DFT results

1. alpha-GeTe, C$_{\mathrm{i}}$: r2SCAN+rVV10 distance between C and its nearest neighbor Ge in the -2 charge state 2.03 Å